| Formula | System | Method | Remark | Result |
|---|---|---|---|---|
| the aqueous cleavage of the Si-O bond of Si(CH2CH2CF3)(CH3)2-OSiH3 (a cluster model of a silylated oxide or low-k film) by OH⁻ | 3 further explicit waters, etchant at 1 mol/L, associative path | PBE0-D3(BJ)/SMD//B3LYP-D4 | this method missed its lab check | activation free energy at 25 °C (largest rise from the reactants or any earlier minimum) 77.9 kJ/mol; log₁₀(k_TST/s⁻¹) per bond (25 °C, [etchant] = 1 M) -0.9 |
| the aqueous cleavage of the Si-H bond of SiH(GeH3)(OH)-H (a cluster model of SiGe) by water | 3 further explicit waters, in pure water, associative path | r2SCAN-D4/SMD//B3LYP-D4 | this method missed its lab check | activation free energy at 25 °C (largest rise from the reactants or any earlier minimum) 79.9 kJ/mol; log10 of the Eyring rate constant per bond (s⁻¹) in pure water at 25 °C -1.2 |
| F⁻/NH4⁺-driven aqueous cleavage of the Si-N bond in the SiO_xN_y model cluster Si(OSiH3)2(NH2)-NHSiH3 | 3 further explicit waters, etchant at 1 mol/L, its parts already together, an alternative to the lowest path found, associative path | r2SCAN-D4/SMD//B3LYP-D4 | this method missed its lab check; ωB97M-V's Si-N barriers are far below those from measured etch rates | activation free energy at 25 °C (largest rise from the reactants or any earlier minimum) 37.0 kJ/mol |
| Al-O bond breaking by HF2⁻(aq) in Al2O3 modeled as an AlF2(H2O)-OAl(OH)2(H2O) cluster | 3 further explicit waters, etchant at 1 mol/L, a path on which the metal first binds the new group | r2SCAN-D4/SMD//B3LYP-D4 | this method missed its lab check; the metal has fewer neighbors than in many solids, so may react far more easily than its film; the metal may hold too few waters; ωB97M-V's barriers on metals are below measured ones; forms with a further bridge, which can be much lower, were left out | activation free energy at 25 °C (largest rise from the reactants or any earlier minimum) 35.1 kJ/mol; log₁₀(k_TST/s⁻¹) per bond (25 °C, [etchant] = 1 M) 6.6 |
| neutral aqueous hydrolysis of Ti(OH)3–OTi(OH)3 (a cluster mimicking TiO2) at the Ti–O bond | 4 further explicit waters, in pure water, hydrolysis | ωB97M-V/C-PCM//B3LYP-D4 | this method missed its lab check; the metal has fewer neighbors than in many solids, so may react far more easily than its film; the metal may hold too few waters; ωB97M-V's barriers on metals are below measured ones; forms with a further bridge, which can be much lower, were left out | activation free energy at 25 °C (largest rise from the reactants or any earlier minimum) 50.8 kJ/mol; log10 of the Eyring rate constant per bond (s⁻¹) in pure water at 25 °C 3.9 |
| breaking of the Ta-O bond in a cluster model of Ta2O5, TaO(OH)2-OTaO(OH)2, on reaction with HF in the aqueous phase | 3 further explicit waters, etchant at 1 mol/L, a path on which the metal first binds the new group | LC-ωPBE-D3(BJ)/SMD//B3LYP-D4 | this method missed its lab check; the metal has fewer neighbors than in many solids, so may react far more easily than its film; the metal may hold too few waters; ωB97M-V's barriers on metals are below measured ones; forms with a further bridge, which can be much lower, were left out | activation free energy at 25 °C (largest rise from the reactants or any earlier minimum) 72.1 kJ/mol; log₁₀(k_TST/s⁻¹) per bond (25 °C, [etchant] = 1 M) 0.2 |
| breaking of the Sn-O bond in a cluster model of SnO2, SnF3-OSn(OH)3, on reaction with HCl in the aqueous phase | 3 further explicit waters, etchant at 1 mol/L, its parts already together, a path on which the metal first binds the new group | LC-ωPBE-D3(BJ)/SMD//B3LYP-D4 | this method missed its lab check; the metal has fewer neighbors than in many solids, so may react far more easily than its film; the metal may hold too few waters; ωB97M-V's barriers on metals are below measured ones; forms with a further bridge, which can be much lower, were left out | activation free energy at 25 °C (largest rise from the reactants or any earlier minimum) 68.6 kJ/mol; log10 of the Eyring rate constant per bond (s⁻¹) at 25 °C and 1 M preassociated etchant 0.8 |
| breaking of the Ge-O bond in a cluster model of SiGe, GeH(SiH3)2-OH, on reaction with HCl in the aqueous phase | 3 further explicit waters, etchant at 1 mol/L, its parts already together, an alternative to the lowest path found, direct path with no adduct | PBE0-D3(BJ)/SMD//B3LYP-D4 | this method missed its lab check | activation free energy at 25 °C (largest rise from the reactants or any earlier minimum) 30.7 kJ/mol |